First-principles data

| compound | symmetry | case | functional | result | experimental value |
|---|---|---|---|---|---|
| orthorhombic BaSr2Be4Si4B4O21 | Pmn21 | - | DFT-HSE06 | theoretical least direct gap 8.30 eV | - |
| rocksalt indium monoselenide | Fm-3m | - | DFT-r2SCAN | net moment 0.00 μB/atom | - |
| tetragonal Mg3Pt2H2 | I4/mmm | - | DFT-r2SCAN | volume 13.2 Å³/atom | - |
| hexagonal NaNbO2 | P-6m2 | - | DFT-r2SCAN | net moment 0.00 μB/atom | - |
| tetragonal germanium diselenide | I41/a | - | the Bethe-Salpeter equation (on r2SCAN's bands) | binding energy of the lowest singlet exciton by the Bethe-Salpeter equation 0.323 eV; height of the first bright exciton above the lowest singlet 273 meV; separation of the lowest singlet from the first that isn't dark 81 meV; height of the lowest singlet exciton above the lowest triplet 155.6 meV | - |
| Ca2Mg(CO3)3 | C2221 | - | DFT-r2SCAN | energy of formation -2.32 eV/atom | - |
| orthorhombic Y2InSbO7 | Imma | - | DFT-r2SCAN | theoretical band gap 3.08 eV | Y2InSbO7 (pyrochlore, Fd-3m): optical gap = 2.62 eV |
| orthorhombic Ba3CeSe7 | Imm2 | - | strained cells' levels (r2SCAN, without spin-orbit coupling) | holes' deformation potential 1.2 eV | - |
| CsInWO4Br2 | C2/m | - | DFT-HSE06 | theoretical band gap 4.45 eV | - |
| cubic Y3ScO6 | Ia-3 | - | r2SCAN0 | energy of formation -3.90 eV/atom | - |
| trigonal Na2Ca2N | P-3m1 | - | r2SCAN+rVV10 | energy of formation -0.55 eV/atom | - |
| cubic ordered W0.5Mo0.5 | Fd-3m | - | DFT-r2SCAN | shear modulus 145 GPa; Young's modulus 375 GPa | - |
| Mg2AgB3 | P-3m1 | - | DFT-r2SCAN | shear modulus 78 GPa; Young's modulus 192 GPa | - |
| orthorhombic PdSn3O8 | Cmmm | temperature: 300 | Boltzmann equation in PET-MAD, on a structure that the potential relaxed and DFT didn't | mean lattice thermal conductivity at 300 K by the Boltzmann equation in a learned potential 30.98 W/(m K); lattice thermal conductivity in its best direction at 300 K by the Boltzmann equation in a learned potential 42.55 W/(m K); lattice thermal conductivity in its worst direction at 300 K by the Boltzmann equation in a learned potential 24.45 W/(m K); ratio of the best direction's lattice thermal conductivity to the worst's at 300 K by the Boltzmann equation in a learned potential 1.74; mean lattice thermal conductivity with one isotope of each element at 300 K by the Boltzmann equation in a learned potential 32.76 W/(m K); mean width of the phonons, as a share of their frequency, at 300 K by the Boltzmann equation in a learned potential 0.64 % | - |
| rhombohedral Zr3B4N | R-3m | (01-18)-oriented surface | DFT-PBEsol | work function 3.78 eV | - |
| orthorhombic KMnHTe | Cmcm | - | r2SCAN+rVV10 | shear modulus 14 GPa; Young's modulus 33 GPa | - |